DFT results

* AgAu$_6$Zn$_6$ (P6/mmm): r2SCAN calculated band gap with spin-orbit coupling 0.00 eV